Computed values

crystal & symmetry & theory & calculated direct gap Eg,dir [eV] \\
\hline
tetragonal Cd3Be2Te5 & I-4m2, no. 119 & TASK & 2.593 \\